Within DFT (PBEsol), Ag4AuSn (space group C2/m) is found to have a calculated bandgap energy of 0.00 eV.
InAlS3 (space group No. 36) was studied in evGW0@r2SCAN, where its calculated bandgap energy equals 3.46 eV.
Within HISS, Rh2NiAl3 (space group No. 10) is found to have a calculated bandgap energy of 0.00 eV.
Within r2SCAN meta-GGA, the (11-20) surface of GaAlAs2 (space group P-3m1) (5.6 Å film) is found to have a calculated bandgap energy of 0.00 eV.
Mg4CuZn (space group No. 97) was studied in HSE12s, where its calculated bandgap energy equals 0.00 eV.
TlF3 (space group No. 62) was studied in HSE06 hybrid DFT, where its calculated bandgap energy equals 3.23 eV.
Within r2SCAN+rVV10, Ta2NiS4 (space group P-3m1) is found to have a calculated bandgap energy of 0.00 eV.
the (001) Cr4AlTe8 surface (space group No. 216) (16.6 Å slab) was studied in HISS, where its calculated bandgap energy equals 0.00 eV.
the (101) Gd2O2Te surface (space group No. 139) (11.2 Å slab) was studied in HSE06 hybrid DFT, where its calculated bandgap energy equals 1.80 eV.
Within HSE06 hybrid DFT, the (100) surface of BaPt2As2 (space group I4/mmm) (6.7 Å film) is found to have a calculated bandgap energy of 0.00 eV.
Within HSE06 hybrid DFT, the (10-10) surface of Mg4Pd2Ag3 (space group P-3m1) (15.6 Å film) is found to have a calculated bandgap energy of 0.00 eV.
Within SCAN+rVV10, the (100) HfZrSn2S8 surface (space group No. 119) (12.5 Å slab) is found to have a calculated bandgap energy of 0.81 eV.
The (100) surface of ZrCo2As2 (space group P4/nmm) (5.9 Å film) was studied in r2SCAN meta-GGA, where its calculated bandgap energy equals 0.00 eV.
Within HSE06 hybrid DFT, Sr2LaTaO6 (space group No. 12) is found to have a calculated bandgap energy of 5.14 eV.
the (11-20) CsAcS2 surface (space group No. 160) (4.4 Å slab) was studied in r2SCAN+rVV10, where its calculated bandgap energy equals 2.99 eV.
Within DFT (PBEsol), Fr2KYBr6 (space group No. 225) is found to have a calculated bandgap energy of 4.09 eV.